Calculated properties

Formula & Space group & Case & Functional & Remark & Result \\
\hline
Al1 As1 Ga3 P3 & Cm & (010) surface plane, 7.9 Å thick film & HSE06@PBE & - & computed smallest direct gap 2.372 eV \\
MgZn4S4Se & Cm & - & DFT-LDA & - & computed largest eigenvalue gap in the neighborhood of the Fermi level 1.509 eV; computed electronic gap between occupied and empty levels 1.509 eV \\
Li2 N8 Pt3 S1 & R-3m & - & PET-MAD-S 1.6 (machine-learned potential) & - & mean atomic volume 10.7 Å³/atom \\
SrHfSb2 & R-3m & neutral Sb vacancy, 28-atom cell, from the pure elements & GGA-PBEsol & - & defect formation enthalpy ΔHf 2.89 eV \\
W2MoSi6 & C2/m & - & GGA-PBE & - & ΔHf -0.39 eV atom⁻¹ \\
cinnabar-type CdTe & - & (10-10) surface plane, 5.2 Å thick film & GGA-PBEsol & - & nearest-neighbor distance averaged over all atoms 2.838 Å; slab thickness d between the centres of the outermost atoms 3.205 Å; min. internuclear distance 2.838 Å \\
Fe3Co2Ni & P4/mmm & - & GGA-PBE & - & electronic density of states near the Fermi level (within about 0.2 eV) 1.028 states/eV per atom; degree of spin polarisation around EF -71.53 %; largest local magnetic moment (spin contribution) 2.817 μ_B \\
MgP2O6 & C2/m & - & r2SCAN meta-GGA & doubtful & hole effective mass mh* harmonically averaged over directions 2.015 m₀ \\
Al2 As1 Ga2 Sb3 & Cm & - & PW91 & doubtful: the gap is so narrow that the bands may be inverted & hole effective mass mh* harmonically averaged over directions 0.073 m₀ \\
Mg3SSeTe & P3m1 & (11-20) surface, 10.6 Å film & r2SCAN meta-GGA & doubtful: it includes the strain energy of another functional's geometry & surface energy γ 0.42 J m-2 \\
Ga1 In1 Se2 & Cm & sheet, 3L & rVV10 & doubtful & ionization potential (IP) 5.32 eV \\
Sc5Al2N7 & C2/m & neutral Al-on-Sc antisite (site 3 of 3), 42-atom cell & HSE06 hybrid DFT & - & computed largest eigenvalue gap in the neighborhood of the Fermi level 1.593 eV; computed electronic gap between occupied and empty levels 1.593 eV \\
Mg1 O2 Zn1 & Pmma & Al replacing Zn, substituted fraction x = 1/8 & PBE+D3(BJ) & doubtful & substitution energy E_sub -2.34 eV \\
Ga3P2As & Imm2 & (010) surface, 17.5 Å film & HSE06@PBE & - & ionization potential (IP) 5.51 eV \\
Ga3 Rb1 & F222 & Si replacing Ga (4-fold site), substituted fraction x = 1/18 & PBE+D3 & doubtful: it includes the strain energy of another functional's geometry & substitution energy E_sub 0.78 eV \\
rhombohedral Sb & R-3m & under -1% of biaxial strain in the (0001) plane & GGA-PBE & doubtful & electronic density of states near the Fermi level (within about 0.4 eV) 0.204 states/eV per atom \\
Fe1 Ni1 Te2 & P-3m1 & (11-20) surface plane, 7.8 Å thick film & optB86b-vdW & doubtful & electronic density of states near the Fermi level (within about 0.2 eV) 0.857 states/eV per atom \\
As3 Mo1 Ta1 W1 & Pm & - & SevenNet-l3i5 (machine-learned potential) & - & mean atomic volume 16.9 Å³/atom \\
S4 Ta1 W1 & Cm & sheet, 3L & r2SCAN+rVV10 & - & cleavage energy Ecl 0.40 J m-2 \\
half-Heusler NbFeSb & - & (110) surface plane, 8.3 Å thick film & PET-OMat-S (machine-learned potential) & - & surface energy γ 1.71 J m-2 \\
Cl1 Cs1 I1 Tl1 & P4mm & - & HSE06 hybrid DFT & - & computed largest eigenvalue gap in the neighborhood of the Fermi level 3.253 eV; computed electronic gap between occupied and empty levels 3.253 eV \\
W2MoReS8 & Pmm2 & - & GFN1-xTB (tight binding) & doubtful: it relaxed to a cell whose proportions differ from the given one's by over 8% & electronic density of states near the Fermi level (within about 0.4 eV) 0.217 states/eV per atom \\
TiMoC2 & R-3m & (11-20) surface, 7.6 Å film & WC & - & WF 3.88 eV \\
Al4 As2 Ga1 P3 & R3m & - & GGA-PBEsol & - & min. optical phonon freq. at Γ (imag. as negative) 55.35 cm⁻¹ \\